First-principles data

When tetragonal Ta2Co [No. 140] is calculated with PBEsol (remark: without LO-TO splitting), the highest optical phonon frequency at Γ is 333 cm⁻¹.
We ran r²SCAN on trigonal MgCdSTe [No. 156] (uniaxially strained by +0.5% along [0001]) and found that its E_strained − E_unstrained is 0.134 meV per atom and its applied uniaxial stress (σ > 0 for tension) is 0.294 GPa.
We ran MACE-MPA-0 (machine-learned potential) on orthorhombic silver sesquioxide [No. 43] ((100) in-plane biaxial strain of -3%, no out-of-plane cell relaxation) (remark: without LO-TO splitting) and found that its highest optical phonon frequency at Γ is 517 cm⁻¹.
When AcGaF6 [R-3m] (at 8 GPa) is calculated with optB86b-vdW, the volume is 12.1 Å^3/atom.
When CsRbAuP [P21/m] is calculated with PBEsol, the volume is 31.8 Å^3/atom.
When trigonal diindium selenide [No. 164] is calculated with r²SCAN, the softest optical mode frequency at q = 0 (negative if unstable) is 80.72 cm⁻¹.
We ran HSE06 on hexagonal SrAgSb [No. 187] (remark: doubtful: it includes the strain energy of another functional's geometry) and found that its ΔEf is -0.80 eV/atom.
We ran PBEsol on tetragonal NbMo3 [No. 131] (remark: doubtful) and found that its λep is 0.569.
When tetragonal MgBe2ZnSe4 [No. 111] is calculated with r²SCAN, the total (electronic + ionic) dielectric constant is 8.2.
We ran r²SCAN on trigonal YScAlN3 [No. 156] (uniaxial [1-100] strain of +2.4%, laterally clamped) and found that its E_strained − E_unstrained is 7.009 meV per atom and its applied uniaxial stress (σ > 0 for tension) is 8.336 GPa.
We ran PBEsol on MgRuPd2 [P4/mmm] and found that its elastic constant C13 is 156.2 GPa, its elastic constant C33 is 226.1 GPa, its elastic constant C44 is 94.98 GPa, its Poisson's ratio νH in the Hill approximation is 0.352, its longitudinal sound speed in the polycrystalline material is 5.085 km/s and its transverse elastic wave velocity in the polycrystal is 2.427 km/s.
When trigonal NbSi5C6 [No. 156] is calculated with rSCAN (remark: doubtful: it includes the strain energy of another functional's geometry), the ΔEf is -0.18 eV/atom.
We ran r²SCAN on tetragonal LaRhPb3 [No. 107] and found that its ΔEf is -0.46 eV/atom.
We ran PET-OMat-S (machine-learned potential) on CaSnN2 [I-42d] (remark: doubtful: it relaxed to a cell whose proportions differ from the given one's by over 8%) and found that its elastic constant C44 is 60.62 GPa, its Poisson's ratio νH in the Hill approximation is 0.316, its longitudinal sound speed in the polycrystalline material is 5.249 km/s, its transverse elastic wave velocity in the polycrystal is 2.720 km/s and its elastic-constant Debye temperature TD is 355.4 K.
When monoclinic ZnAsS3 [No. 12] ((001) biaxial strain, ε = +0.5%) is calculated with PET-MAD-S 1.6+D3(BJ) (machine-learned potential), the volume is 20.8 Å^3/atom.
We ran PBEsol on cubic CaZn2In [No. 225] (remark: doubtful) and found that its mean Fermi velocity ⟨vF⟩ is 10.30 10⁵ m/s.